Computed values

crystal  space group  system  theory  remark  calculated band gap Eg [eV]  measured
Ir2Rh  Immm  (001) surface, 12.1 Å film  HISS  -  0.00  -
SrCaRhGa  -  thin film exposing the (11-20) face, thickness ≈ 11 Å, indices referred to the ordered cell  HSE06 hybrid DFT  -  0.00  -
(010) Mg2Cd2S3Se surface  Cm, No. 8  4.1 Å thick film  TASK  -  4.37  -
Pt3Pd2  I4/mmm  (110) surface, 5.8 Å film  HSEsol  -  0.00  -
CdSn4Te5  I4  (110) surface, 13.9 Å film  HSE12s  -  0.40  -
InGaAlN3  Imm2  -  DFT-LDA  -  1.30  -
HfPdAu2  Pmmn, No. 59  -  HISS  -  0.00  -
LaBiIn2O6  Pmn21  -  HSE06@PBE  -  3.96  -
Mg5ZrTa3  Imm2, No. 44  -  r2SCAN meta-GGA  -  0.00  -
(001) Hf2Pt3 surface  I4/mmm, No. 139  21.8 Å thick film  HSE06 hybrid DFT  -  0.00  -
(010) SbAlTe3 surface  P21/m, No. 11  6.1 Å thick film  r2SCAN meta-GGA  -  1.10  -
Ti4NiCu  P4/mmm  -  HSE06 hybrid DFT  -  0.00  -
(100) Ni7GaAs2 surface  I4/mmm, No. 139  5.4 Å thick film  DFT-LDA  -  0.00  -
(10-10) Hf2AlN MAX phase surface  -  13.7 Å thick film  DFT (PBEsol)  -  0.00  -
RbLiCdS2  F222  -  evGW0@r2SCAN  -  3.71  -
(100) Mn2Ga5 surface  P4/mbm, No. 127  8.7 Å thick film  r2SCAN+rVV10  -  0.00  -
(11-20) Sr2ScBiO6 surface  R-3, No. 148  5.8 Å thick film  r2SCAN meta-GGA  -  1.83  -
(100) Y2Ni2Ga surface  Immm, No. 71  8.3 Å thick film  r2SCAN-L  -  0.00  -
ordered AlSb0.5P0.5  I-42d, No. 122  -  HSE12s  -  1.27  -
(11-20) SrMg2Rh surface  R3m, No. 160  6.9 Å thick film  r2SCAN+SOC  -  0.00  -
AlGaTe5  I-4  -  DFT-LDA  -  1.06  -
SrRuPF  P4/nmm  (100) surface, 14.0 Å film  HSE06 hybrid DFT  -  0.00  -
Pr2O2S  P-3m1, No. 164  -  HSE06 hybrid DFT  doubtful  2.98  -
KRb2TiCl6  R-3, No. 148  -  HISS  -  4.18  -
RhSb  -  thin film exposing the (001) face, ~10 Å thick, outermost Sb replaced by Ge  HSE06 hybrid DFT  -  0.00  -
GeO2  Pna21  (010) surface, 7.2 Å film  HSE06 hybrid DFT  -  4.11  bulk GeO2 (rutile, P42/mnm): band gap 4.68 eV
La3SeO3  R-3, No. 148  -  HSE06 hybrid DFT  -  0.72  -
(100) HfNbPd surface  P4/nmm, No. 129  8.5 Å thick film  DFT-LDA  -  0.00  -
(100) Cs2MgI4 surface  I4/mmm, No. 139  5.8 Å thick film  r2SCAN meta-GGA  -  3.59  -
(110) KAlTi2O6 surface  C2/c, No. 15  13.5 Å thick film  HSE06 hybrid DFT  -  5.57  -
BaRuAs  P4/nmm, No. 129  -  HSE06 hybrid DFT  -  0.00  -
(110) Zr2NbBi surface  P4/mmm, No. 123  15.5 Å thick film  HSE06 hybrid DFT  -  0.00  -